[DFT (r2SCAN)] YPt2NiGa4 [R-3m]: compression modulus = 127 GPa
[PET-OMat-S (machine-learned potential)] CrIr4Rh2Pd [P-4m2]: compression modulus = 273 GPa
[PET-OMat-S (machine-learned potential)] CuInSn [R-3m]: compression modulus = 56 GPa
[PET-MAD-S 1.6 (machine-learned potential)] ScAgHfS4 [Imma]: compression modulus = 73 GPa
[hybrid DFT (HSE06)] Hf2CrPt [P4/mmm]: compression modulus = 140 GPa
[PET-OMAD-S+D3(BJ) (machine-learned potential)] KSrP [P4/nmm]: compression modulus = 22 GPa
[DFT (PBEsol)] LaMn2SiGeC [P4mm]: compression modulus = 170 GPa
[SevenNet-l3i5+D3(BJ) (machine-learned potential)] ordered Ga0.75Al0.25Se0.5S0.5 [P3m1]: compression modulus = 33 GPa
[hybrid DFT (HSE06)] K3ClBr2 [P-3m1]: compression modulus = 15 GPa
[PET-MAD-S 1.6 (machine-learned potential)] CsIH6 [R-3m]: compression modulus = 5 GPa
[DFT (r2SCAN)] WCo8 [I4/mmm]: compression modulus = 170 GPa
[DFT-LDA] Ba4Ni [Pm-3m]: compression modulus = 21 GPa
[EAM (force field)] ZrAu2Al [P63/mmc]: compression modulus = 96 GPa
[PET-OMat-S (machine-learned potential)] Mo2FeGaN [P4/mmm]: compression modulus = 210 GPa
[MACE-MPA-0 (machine-learned potential)] NaLaPb2O6 [P4/mmm]: compression modulus = 120 GPa
[MACE-MPA-0 (machine-learned potential)] ScAlO3 [R-3]: compression modulus = 156 GPa; vs experiment: ScAlO3 (GdFeO3-type perovskite, Pnma): bulk modulus 218 GPa (isothermal, from high-pressure compression)
[MACE-MPA-0 (machine-learned potential)] Be3Cd3SeTe5 [P3m1]: compression modulus = 49 GPa
[PET-OMat-S (machine-learned potential)] Ta5Nb3N6 [C2/m]: compression modulus = 286 GPa
[MACE-MPA-0 (machine-learned potential)] Nb4TiC4 [I4/m]: compression modulus = 248 GPa
[PET-MAD-S 1.6 (machine-learned potential)] Lu6Te2S [C2/m]: compression modulus = 61 GPa
[SevenNet-l3i5 (machine-learned potential)] Ti3Cr2 [I4/mmm]: compression modulus = 158 GPa
[SevenNet-0 (machine-learned potential)] PbSnS3 [Pm-3m], at 12 GPa: compression modulus = 104 GPa
[DFT (PBEsol)] Al4NPAs2 [P-4m2]: compression modulus = 93 GPa
[MACE-MPA-0 (machine-learned potential)] YLuAl2O6 [P-3m1]: compression modulus = 172 GPa
[PET-OMat-S (machine-learned potential)] RbVBr6 [F-43m]: compression modulus = 5 GPa
[DFT (PBEsol)] UMn2Sn2 [I4/mmm] (remark: not the ground state): compression modulus = 95 GPa
[DFT (r2SCAN)] ordered BaSi0.25Ge0.75 [Cm]: compression modulus = 33 GPa
[DFT (PBEsol)] La2PdNiSb2 [P-6m2]: compression modulus = 89 GPa
[PET-OMat-S (machine-learned potential)] Cu3BS4 [I-42m]: compression modulus = 95 GPa
[EAM (force field)] ordered W0.25Mo0.75 [P2/m]: compression modulus = 289 GPa
[HISS] CaRh3Ge2 [P6/mmm]: compression modulus = 159 GPa
[DFT (r2SCAN)] CuAsN2 [I-42d]: compression modulus = 171 GPa